V_U× in Ba₂CaUO₆ in P2₁/c, No. 14 (calculated in a cell of 40 atoms) was studied in PBEsol+U+D3(BJ)-ATM, where its theoretical largest gap near E_F equals 2.490 eV and its theoretical occupied-unoccupied gap equals 0.312 eV. Within HLE17, MgAg₂TiS₄ in I-4, No. 82 is found to have a reciprocal of the direction-averaged inverse hole effective mass of 1.410 m_e. Within DFT-r2SCAN, Ge_Ga in In₂GaP₂Sb in Imm2, No. 44 (1 in every 5 substituted) is found to have an a-axis length of 4.245 Å, a lattice constant b of 12.60 Å, a lattice constant c of 6.024 Å, an average distance from the dopant site to its 4 nearest neighbors of 2.534 Å and a change in average atomic volume of 0.991 %. Within SevenNet-l3i5 (machine-learned potential), Pd₄Te in P-42₁c, No. 114 is found to have a mean atomic volume of 17.7 A^3/atom. Within TASK, the (110) surface of RuCo2Al in Fm-3m (4.1 Å film) is found to have an electronic DOS in a window of about ±0.2 eV centered on the Fermi energy of 0.799 states/eV per atom, a degree of spin polarisation around E_F of -43.20 % and a max. atomic spin moment m_s of 1.865 μB. Al_Ni× in LaNi₂Al₃ in P6/mmm, No. 191 (calculated in a cell of 54 atoms) was studied in DFT-r2SCAN, where its mean radial displacement of the defect's first coordination shell (positive outward) equals 0.125 Å and its largest host-atom relaxation distance equals 0.171 Å. AlBiTaNbO₈ in P2, No. 3 was studied in DFT-r2SCAN, where its ρ_calc equals 7.411 g/cm^3, its average distance from each atom to its closest neighbor equals 1.941 Å, its a-axis length equals 4.847 Å, its lattice constant b equals 5.741 Å, its lattice constant c equals 5.138 Å and its β (conventional cell) equals 91.35 deg. In substituting for Hg in HgAlSCl in P3m1 (1 in 9) was studied in rVV10, where its a-axis length equals 3.621 Å, its lattice constant c equals 9.207 Å, its average distance from the dopant site to its 12 nearest neighbors equals 3.690 Å and its change in average atomic volume equals -0.971 %.